HSE06-D3(BJ)//r²SCAN+rVV10 gives the etch step (*Si)(*SiF)SiF2 + F2(g) → (*SiF)SiF3 + *SiF (F2 breaking the Si-Si back bond; once the site has reacted with 1 F2) on (110)-oriented silicon in which every top surface atom carries one F atom (supercell cross-section 1.25 nm²) (remark: its k-points omit Γ, so the gap may be too wide) a calculated pre-reaction bandgap of the thin slab with surface states of 2.45 eV, a position of the slab's highest filled level prior to reaction, with the vacuum level set to zero of -7.45 eV, a position of the slab's lowest empty level prior to reaction, with the vacuum level set to zero of -4.99 eV, a calculated gap between the highest occupied and lowest unoccupied levels of the thin slab, surface states included, after the step and loss of any gaseous product of 2.45 eV, an E_HOMO − E_vac of the slab (after the step, any gaseous product desorbed) of -7.57 eV and a lowest unoccupied energy level of the slab relative to vacuum after the reaction step and removal of any gaseous product of -5.12 eV.

HSE06-D3(BJ)//r²SCAN+rVV10 predicts that the reaction N-H* + ZrCp(NMe2)3 → N-Zr(C5H5)(NMe2)2* + HNMe2 (first ligand exchange) on α-cristobalite SiO2(101) slab with 4.9 surface NH2 sites per nm² (slab area 1.63 nm² per cell) (remark: the surface is metastable, as it has a lower form) has a calculated pre-reaction bandgap of the thin slab with surface states included of 6.01 eV, an ε_HOMO of the starting slab relative to the vacuum level of -6.71 eV, a slab ε_LUMO referenced to the vacuum level (before reaction) of -0.71 eV, a calculated band gap of the thin slab at the transition state (surface states included) of 3.98 eV, a calculated electronic gap of the thin slab model with its surface states following the reaction and release of any volatile product of 4.35 eV and an E_HOMO − E_vac of the slab after the reaction step with any gaseous product removed of -5.16 eV.